Simulation summary

## 180° domain wall on (112̄0) in R3c LiTaO₃, ferroelectric Y wall, ε_11 = ε_22 = -1% (3 ∥ polar axis)
r2SCAN+rVV10 results
mean bond length d_av of Li away from the domain wall: 2.122 Å
mean bond length d_av of Ta away from the domain wall: 1.987 Å
average length of the bonds formed by Li at the domain boundary: 2.136 Å
average length of the bonds formed by Ta at the domain boundary: 1.980 Å
mean bond length of Li at the moving wall's transition state: 2.102 Å
mean bond length of Ta at the moving wall's transition state: 1.980 Å

## the 180° domain wall on (11-20) in R3c LiNbO3, the Y wall, at +1% biaxial strain across the polar axis
r2SCAN+rVV10 results
mean bond length d_av of Li away from the domain wall: 2.152 Å
mean bond length d_av of Nb away from the domain wall: 2.006 Å
average length of the bonds formed by Li at the domain boundary: 2.164 Å
average length of the bonds formed by Nb at the domain boundary: 1.996 Å
mean bond length of Li at the moving wall's transition state: 2.144 Å
mean bond length of Nb at the moving wall's transition state: 1.997 Å

## the 180° domain wall on (31-40) in wurtzite LiI, an IDB* with a kink every 3½ cells, whose step moves those kinks
r2SCAN+rVV10 results
mean bond length d_av of Li away from the domain wall: 2.752 Å
average length of the bonds formed by Li at the domain boundary: 2.753 Å
mean bond length of Li at the moving wall's transition state: 2.748 Å